First-principles data

[r2SCAN+rVV10 with HSE06 band edges] Pm-3m ScRh3(100) deposited on P4/nmm WO3(001) (remark: this method failed a lab check: a barrier's change between two metals on one substrate): Schottky barrier to the conduction band = -0.88 eV, Schottky barrier to the valence band = 2.54 eV